Calculated properties

Task: estimate the r²SCAN result for Nb4Ru (001) (#12) (t_film = 8.5 Å).
Answer: DOS near EF (about ±0.2 eV) 0.924 states/eV per atom

Q: What does GGA-PBEsol give for the (100) surface of ScGeTe (P4/nmm) (5.7 Å film) (remark: doubtful)?
A: The DOS near EF (about ±0.2 eV) is 0.641 states/eV per atom.

Q: What does r²SCAN give for a (100) surface slab of dicobalt germanide (roughly 7 Å in thickness, outermost Co sites occupied by Ni)?
A: The DOS near EF (about ±0.2 eV) is 0.713 states/eV per atom, the spin polarisation of the electronic states near the Fermi level is -45.59 % and the largest atomic spin magnetic moment is 2.022 μB.

Task: estimate the r²SCAN result for Sc2HfP2 (100) (#127) (t_film = 13.8 Å).
Answer: DOS near EF (about ±0.2 eV) 0.800 states/eV per atom

Task: estimate the vdW-DF3-opt1 result for Cr2Mn (11-20) (#164) (t_film = 9.8 Å).
Answer: DOS near EF (about ±0.2 eV) 1.494 states/eV per atom

Q: What does r²SCAN give for Ir2Rh (0001) (#164) (t_film = 19.8 Å)?
A: The DOS near EF (about ±0.2 eV) is 1.139 states/eV per atom.

Task: estimate the HSE result for Ti2PdN (11-20) (#166) (t_film = 8.8 Å).
Answer: DOS near EF (about ±0.2 eV) 0.401 states/eV per atom

Q: What does rev-vdW-DF2 give for Y4AsTe3 (100) (#139) (t_film = 9.0 Å) (remark: doubtful)?
A: The DOS near EF (about ±0.2 eV) is 0.461 states/eV per atom.

Task: estimate the vdW-DF3-opt2 result for the (010) surface of Sr2Cu (C2/m) (4.3 Å film) (remark: doubtful).
Answer: DOS near EF (about ±0.2 eV) 0.738 states/eV per atom

Task: estimate the r2SCAN+D3(BJ)-ATM result for Sr5CaZn4 (#123).
Answer: DOS near EF (about ±0.2 eV) 0.786 states/eV per atom

Q: What does r²SCAN give for the (110) surface of AuCu2Zn (Pmm2) (8.7 Å film) (remark: doubtful)?
A: The DOS near EF (about ±0.2 eV) is 0.304 states/eV per atom.

Q: What does HSE06+D3(BJ) give for a two-dimensional crystal of TaMo2S6 (#8) (number of layers: 2)?
A: The DOS near EF (about ±0.2 eV) is 0.202 states/eV per atom.

Q: What does r²SCAN give for the (001) surface of Np2Se5 (P42/nmc) (5.2 Å film)?
A: The DOS near EF (about ±0.2 eV) is 0.484 states/eV per atom and the spin polarisation of the electronic states near the Fermi level is 78.82 %.

Q: What does HSE give for the (110) surface of TaIr (P4/mmm) (8.1 Å film)?
A: The DOS near EF (about ±0.2 eV) is 0.633 states/eV per atom.

Task: estimate the GGA-PBEsol result for Pt2Ni3Al5 (110) (#10) (t_film = 5.4 Å).
Answer: DOS near EF (about ±0.2 eV) 0.515 states/eV per atom

Task: estimate the GGA-PBEsol result for Ir2CoNi (100) (#119) (t_film = 5.4 Å).
Answer: DOS near EF (about ±0.2 eV) 1.578 states/eV per atom, spin polarisation of the electronic states near the Fermi level -12.70 % and largest atomic spin magnetic moment 1.516 μB

Q: What does HSE give for MgSc2B6 (10-10) (#191) (t_film = 4.7 Å)?
A: The DOS near EF (about ±0.2 eV) is 0.340 states/eV per atom.

Task: estimate the N12 result for TaRuCu2 (100) (#139) (t_film = 5.4 Å).
Answer: DOS near EF (about ±0.2 eV) 0.921 states/eV per atom

Q: What does HSE give for the (10-10) surface of RhZn2Al6 (P-62m) (6.1 Å film)?
A: The DOS near EF (about ±0.2 eV) is 0.330 states/eV per atom.

Task: estimate the HISS result for NbRu3Ni2Al4 (010) (#38) (t_film = 8.4 Å).
Answer: DOS near EF (about ±0.2 eV) 0.352 states/eV per atom

Task: estimate the HSEsol result for ZrRuPdGa (100) (#119) (t_film = 4.2 Å).
Answer: DOS near EF (about ±0.2 eV) 0.440 states/eV per atom

Task: estimate the HSE result for Pd6Au5In (001) (#71) (t_film = 6.2 Å) (remark: doubtful).
Answer: DOS near EF (about ±0.2 eV) 0.184 states/eV per atom

Q: What does AM05 give for SrCaNiZn (11-20) (#160) (t_film = 4.2 Å)?
A: The DOS near EF (about ±0.2 eV) is 0.417 states/eV per atom.

Q: What does HSE give for Pt6AuCu5 (010) (#71) (t_film = 10.9 Å)?
A: The DOS near EF (about ±0.2 eV) is 0.482 states/eV per atom.

Task: estimate the MGGAC result for MgSc2Ni (110) (#123) (t_film = 9.0 Å).
Answer: DOS near EF (about ±0.2 eV) 0.815 states/eV per atom

Task: estimate the DFT-LDA result for the (110) surface of InNiSb (F-43m) (4.4 Å film).
Answer: DOS near EF (about ±0.2 eV) 0.605 states/eV per atom

Q: What does GGA-PBEsol give for Sc4Pt2AgZn (11-20) (#166) (t_film = 4.7 Å)?
A: The DOS near EF (about ±0.2 eV) is 0.928 states/eV per atom.

Task: estimate the HSE12s result for Fe2Pd6Ag (#12).
Answer: DOS near EF (about ±0.2 eV) 0.255 states/eV per atom, spin polarisation of the electronic states near the Fermi level -19.47 % and largest atomic spin magnetic moment 3.658 μB

Q: What does DFT-LDA give for MnFe2Ni (11-20) (#156) (t_film = 7.3 Å)?
A: The DOS near EF (about ±0.2 eV) is 1.082 states/eV per atom, the spin polarisation of the electronic states near the Fermi level is -61.79 % and the largest atomic spin magnetic moment is 4.185 μB.

Q: What does OFR2 give for a (10-10) film of Cu7Zn2 (about 12 Å thick)?
A: The DOS near EF (about ±0.2 eV) is 0.359 states/eV per atom.

Q: What does DFT-LDA give for MoPt (101) (#123) (t_film = 11.3 Å)?
A: The DOS near EF (about ±0.2 eV) is 1.072 states/eV per atom.

Task: estimate the GGA-PBEsol result for Ta4In (I4/m).
Answer: DOS near EF (about ±0.2 eV) 0.771 states/eV per atom